DFT results

BiPd [P63/mmc]; rVV10 (remark: doubtful: it includes the strain energy of another functional's geometry); enthalpy of formation -0.22 eV/atom
AlInGaAs3 [Cc]; PET-OMat-S (machine-learned potential); enthalpy of formation -0.34 eV/atom
Sc4C3N [Pm-3m]; r2SCAN+D3(BJ); enthalpy of formation -0.80 eV/atom
CdSnAsP [I212121]; r2SCAN+D3(BJ) (remark: doubtful: it includes the strain energy of another functional's geometry); enthalpy of formation -0.17 eV/atom
PbAs2O6 [P-31m]; PBEsol; enthalpy of formation -1.38 eV/atom
Ga2Al2Sb3As [Fmm2]; PBE; enthalpy of formation -0.22 eV/atom
TiMoSi4 [F222]; PBE; enthalpy of formation -0.50 eV/atom
ZrGa3 [I4/mmm]; PBE; enthalpy of formation -0.49 eV/atom
SrAgAs [P63/mmc]; LDA; enthalpy of formation -0.83 eV/atom
MgSn2Zn9O12 [P31m]; LDA (remark: doubtful: it includes the strain energy of another functional's geometry); enthalpy of formation -1.57 eV/atom
In4Ga2PAs5 [Cm]; PBEsol; enthalpy of formation -0.22 eV/atom
PdNiGe2 [Pmn21]; RPBE (remark: doubtful: it includes the strain energy of another functional's geometry); enthalpy of formation -0.29 eV/atom
InScO3 [C2/m]; PBE; enthalpy of formation -2.49 eV/atom
CrMn2GaN [Pmm2]; PET-OMat-S (machine-learned potential); enthalpy of formation -0.33 eV/atom
YScGa4N6 [Cm]; PW91 (remark: doubtful: it includes the strain energy of another functional's geometry); enthalpy of formation -0.79 eV/atom
hafnium oxide [Pca21]; LDA (remark: doubtful: it includes the strain energy of another functional's geometry); enthalpy of formation -4.01 eV/atom [lab value: HfO2 (monoclinic, P21/c): formation enthalpy = -1144.7 kJ/mol (298 K)]